Simulation summary

* Ca2Ga3Al5 (Ibam): DFT-r2SCAN states at the Fermi level per eV per atom of its element (Ca 3d) 0.16, states at the Fermi level per eV per atom of its element (Ga 4s) 0.060, states at the Fermi level per eV per atom of its element (Ga 4p) 0.16, states at the Fermi level per eV per atom of its element (Al 3p) 0.15
* BaCdGe (P63/mmc, No. 194): DFT-r2SCAN states at the Fermi level per eV per atom of its element (Ba 5d) 0.16, states at the Fermi level per eV per atom of its element (Cd 4d) 0.002, states at the Fermi level per eV per atom of its element (Ge 4s) 0.00, states at the Fermi level per eV per atom of its element (Ge 4p) 0.064
* UCu5Sn (P63/mmc): DFT-r2SCAN states at the Fermi level per eV per atom of its element (U 6d) 0.50, states at the Fermi level per eV per atom of its element (U 5f) 1.53, states at the Fermi level per eV per atom of its element (Cu 3d) 0.080, states at the Fermi level per eV per atom of its element (Sn 5s) 0.023, states at the Fermi level per eV per atom of its element (Sn 5p) 0.33
* La4GaAsSe2 (P2/m, No. 10): r2SCAN+rVV10 states at the Fermi level per eV per atom of its element (Se 4p) 0.044
* VPt9In2 (P4/mmm, No. 123): DFT-r2SCAN states at the Fermi level per eV per atom of its element (V 3d) 1.04, states at the Fermi level per eV per atom of its element (Pt 5d) 0.70, states at the Fermi level per eV per atom of its element (In 5s) 0.040, states at the Fermi level per eV per atom of its element (In 5p) 0.069
* Ba5In9 (Cmcm, No. 63): DFT-r2SCAN states at the Fermi level per eV per atom of its element (Ba 5d) 0.27, states at the Fermi level per eV per atom of its element (In 5s) 0.021, states at the Fermi level per eV per atom of its element (In 5p) 0.23
* full-Heusler Co2ZrGa: DFT-r2SCAN states at the Fermi level per eV per atom of its element (Co 3d) 0.25, states at the Fermi level per eV per atom of its element (Zr 4d) 0.22, states at the Fermi level per eV per atom of its element (Ga 4s) 0.009, states at the Fermi level per eV per atom of its element (Ga 4p) 0.17
* Sc6GeSe3S2 (C2/m, No. 12): DFT-r2SCAN states at the Fermi level per eV per atom of its element (Sc 3d) 0.78, states at the Fermi level per eV per atom of its element (Ge 4s) 0.005, states at the Fermi level per eV per atom of its element (Ge 4p) 0.095, states at the Fermi level per eV per atom of its element (Se 4p) 0.070, states at the Fermi level per eV per atom of its element (S 3p) 0.038
* CrAl2 (Pnma): DFT-r2SCAN states at the Fermi level per eV per atom of its element (Cr 3d) 0.69, states at the Fermi level per eV per atom of its element (Al 3p) 0.22
* La12Co5S (C2/m, No. 12): r2SCAN+rVV10 states at the Fermi level per eV per atom of its element (La 5d) 0.74, states at the Fermi level per eV per atom of its element (La 4f) 0.070, states at the Fermi level per eV per atom of its element (Co 3d) 0.24, states at the Fermi level per eV per atom of its element (S 3p) 0.055
* Y3ZnS2 (Immm, No. 71): DFT-r2SCAN states at the Fermi level per eV per atom of its element (Y 4d) 0.62, states at the Fermi level per eV per atom of its element (Zn 3d) 0.013, states at the Fermi level per eV per atom of its element (S 3p) 0.063
* Mg14HfCu (Amm2, No. 38): DFT-r2SCAN states at the Fermi level per eV per atom of its element (Hf 5d) 1.84, states at the Fermi level per eV per atom of its element (Cu 3d) 0.11
* CaPd2Zn2 (I4/mmm, No. 139): DFT-r2SCAN states at the Fermi level per eV per atom of its element (Ca 3d) 0.27, states at the Fermi level per eV per atom of its element (Pd 4d) 0.14, states at the Fermi level per eV per atom of its element (Zn 3d) 0.007
* HfZrBiP (P63mc, No. 186): DFT-r2SCAN states at the Fermi level per eV per atom of its element (Hf 5d) 0.39, states at the Fermi level per eV per atom of its element (Zr 4d) 0.46, states at the Fermi level per eV per atom of its element (Bi 6s) 0.007, states at the Fermi level per eV per atom of its element (Bi 6p) 0.048, states at the Fermi level per eV per atom of its element (P 3p) 0.020
* Mg6Ag2Zn (P-3m1): DFT-r2SCAN states at the Fermi level per eV per atom of its element (Ag 4d) 0.026, states at the Fermi level per eV per atom of its element (Zn 3d) 0.003
* YRhCuSi2 (I-4m2, No. 119): DFT-r2SCAN states at the Fermi level per eV per atom of its element (Y 4d) 0.77, states at the Fermi level per eV per atom of its element (Rh 4d) 0.94, states at the Fermi level per eV per atom of its element (Cu 3d) 0.21, states at the Fermi level per eV per atom of its element (Si 3p) 0.38
* Cu2Au5Zn5 (C2/m): DFT-r2SCAN states at the Fermi level per eV per atom of its element (Cu 3d) 0.084, states at the Fermi level per eV per atom of its element (Au 5d) 0.060, states at the Fermi level per eV per atom of its element (Zn 3d) 0.005
* CaCu2Al2 (I4/mmm): DFT-r2SCAN states at the Fermi level per eV per atom of its element (Ca 3d) 0.53, states at the Fermi level per eV per atom of its element (Cu 3d) 0.099, states at the Fermi level per eV per atom of its element (Al 3p) 0.59
* Mg8RuCu2 (Immm, No. 71): DFT-r2SCAN states at the Fermi level per eV per atom of its element (Ru 4d) 0.91, states at the Fermi level per eV per atom of its element (Cu 3d) 0.044
* Ca2Ag3InGe4 (P-4m2, No. 115): DFT-r2SCAN states at the Fermi level per eV per atom of its element (Ca 3d) 0.17, states at the Fermi level per eV per atom of its element (Ag 4d) 0.072, states at the Fermi level per eV per atom of its element (In 5s) 0.010, states at the Fermi level per eV per atom of its element (In 5p) 0.050, states at the Fermi level per eV per atom of its element (Ge 4s) 0.049, states at the Fermi level per eV per atom of its element (Ge 4p) 0.38
* CrMnRuSb (F-43m, No. 216): DFT-r2SCAN states at the Fermi level per eV per atom of its element (Cr 3d) 1.15, states at the Fermi level per eV per atom of its element (Mn 3d) 0.24, states at the Fermi level per eV per atom of its element (Ru 4d) 0.89, states at the Fermi level per eV per atom of its element (Sb 5s) 0.025, states at the Fermi level per eV per atom of its element (Sb 5p) 0.20
* Ca2Pt3CuSn4 (P-4m2, No. 115): DFT-r2SCAN states at the Fermi level per eV per atom of its element (Ca 3d) 0.36, states at the Fermi level per eV per atom of its element (Pt 5d) 0.25, states at the Fermi level per eV per atom of its element (Cu 3d) 0.12, states at the Fermi level per eV per atom of its element (Sn 5s) 0.041, states at the Fermi level per eV per atom of its element (Sn 5p) 0.46
* LaTiSn3 (P63/mmc, No. 194): DFT-r2SCAN states at the Fermi level per eV per atom of its element (La 5d) 0.21, states at the Fermi level per eV per atom of its element (La 4f) 0.090, states at the Fermi level per eV per atom of its element (Ti 3d) 0.65, states at the Fermi level per eV per atom of its element (Sn 5s) 0.020, states at the Fermi level per eV per atom of its element (Sn 5p) 0.12
* Zr2PtBe2 (P4/mbm, No. 127): DFT-r2SCAN states at the Fermi level per eV per atom of its element (Zr 4d) 0.91, states at the Fermi level per eV per atom of its element (Pt 5d) 0.23
* AsTe (Fm-3m): r2SCAN+rVV10 states at the Fermi level per eV per atom of its element (As 4s) 0.031, states at the Fermi level per eV per atom of its element (As 4p) 0.55, states at the Fermi level per eV per atom of its element (Te 5s) 0.055, states at the Fermi level per eV per atom of its element (Te 5p) 0.29
* Pt2Zn3Ge2 (P63/mmc): DFT-r2SCAN states at the Fermi level per eV per atom of its element (Pt 5d) 0.15, states at the Fermi level per eV per atom of its element (Zn 3d) 0.008, states at the Fermi level per eV per atom of its element (Ge 4s) 0.045, states at the Fermi level per eV per atom of its element (Ge 4p) 0.32
* Ca3Ru (Pnma, No. 62): DFT-r2SCAN states at the Fermi level per eV per atom of its element (Ca 3d) 0.32, states at the Fermi level per eV per atom of its element (Ru 4d) 0.64
* Hf3Pd2Pt (P21/m, No. 11): DFT-r2SCAN states at the Fermi level per eV per atom of its element (Hf 5d) 0.80, states at the Fermi level per eV per atom of its element (Pd 4d) 0.13, states at the Fermi level per eV per atom of its element (Pt 5d) 0.12
* Y5AgSn3 (P63/mcm, No. 193): DFT-r2SCAN states at the Fermi level per eV per atom of its element (Y 4d) 0.91, states at the Fermi level per eV per atom of its element (Ag 4d) 0.029, states at the Fermi level per eV per atom of its element (Sn 5s) 0.009, states at the Fermi level per eV per atom of its element (Sn 5p) 0.12
* Ta6V7 (R-3m, No. 166): DFT-r2SCAN states at the Fermi level per eV per atom of its element (Ta 5d) 0.77, states at the Fermi level per eV per atom of its element (V 3d) 0.94
* WCr4Ga (F-43m, No. 216): DFT-r2SCAN states at the Fermi level per eV per atom of its element (W 5d) 0.28, states at the Fermi level per eV per atom of its element (Cr 3d) 0.66, states at the Fermi level per eV per atom of its element (Ga 4s) 0.020, states at the Fermi level per eV per atom of its element (Ga 4p) 0.085
* NiRh3As2 (Ibam, No. 72): DFT-r2SCAN states at the Fermi level per eV per atom of its element (Ni 3d) 0.44, states at the Fermi level per eV per atom of its element (Rh 4d) 0.56, states at the Fermi level per eV per atom of its element (As 4s) 0.048, states at the Fermi level per eV per atom of its element (As 4p) 0.15